DFT results

## Si3C2 (R-3m), B_C center (site 2 of 2), 1 out of 16
DFT (PBE) results
substitution energy: 0.37 eV

## TiW7(0 1 0) (Cmmm), 6.7-Å-thick slab
DFT (r2SCAN) results
electronic DOS in a window of about ±0.2 eV centered on the Fermi energy: 0.969 states/eV per atom

## CoNiSi(0 1 0) (Pnma), 5.5-Å-thick slab
DFT (PBEsol) results
⟨dNN⟩: 2.269 Å
extent of the slab's atomic coordinates along the surface normal: 3.788 Å
minimum nearest-neighbour distance: 2.238 Å

## ordered In0.5Ga0.5S0.5Se0.5, Te_Se center in a sheet, 1 out of 9
DFT (PBE) results
remark: doubtful
electron affinity (EA): 4.74 eV

## MoRu(11-20) (P-6m2), 4.2-Å-thick slab
DFT (r2SCAN) results
remark: doubtful: it includes the strain energy of another functional's geometry
surface energy σ: 2.74 J/m2

## ordered Mg0.5Zn0.5Te(1 1 0) (Pmc2_1), 3.9-Å-thick slab
DFT (LDA) results
remark: doubtful: it includes the strain energy of another functional's geometry
surface energy σ: 0.32 J/m2

## ordered Ba0.5Sr0.5Zr0.5Ti0.5O3 (Pmmm)
r2SCAN0 results
remark: doubtful: it includes the strain energy of another functional's geometry
mixing energy relative to Ba2ZrTiO6 and Sr2ZrTiO6 in the P4/mmm structure: 2.832 meV/atom

## Ti2CdPb (Pmmm)
DFT (r2SCAN) results
electronic DOS in a window of about ±0.4 eV centered on the Fermi energy: 0.787 states/eV per atom